Simulation summary

Sn3S5Se, isolated sheet
functional: DFT (PBEsol)
remark: doubtful
valence band maximum below the vacuum level: 6.40 eV